Calculated properties

We ran r2SCAN + T-matrix and Boltzmann transport on In on C's site in 3C-SiC [F-43m] (charge +2, 3 unpaired electrons, no free-carrier scattering, 1e20 defects/cm³, 300 K, relaxation-time approximation) (remark: this method missed its lab check on dopants that give free carriers; the defect's scattering is probably a little low; leaves out scattering by the defect's spin or reorientation; may not be converged in the phonon mesh) and found that its vibrational frequency below which modes carry 50% of the phonon heat flux is 4.2 THz and its MFP below which phonons contribute 50% of the lattice thermal conductivity is 270 nm.

When substitutional N (NSi) in diamond cubic silicon (charge state +1, free-carrier scattering neglected, defect concentration 1 × 10²⁰ cm⁻³, T = 300 K, RTA) is calculated with PBEsol (partly with r2SCAN force constants) + T-matrix and Boltzmann transport (remark: the same calculation in r2SCAN missed its lab check on dopants that give free carriers), the vibrational frequency below which modes carry 50% of the phonon heat flux is 1.8 THz and the MFP below which phonons contribute 50% of the lattice thermal conductivity is 1200 nm.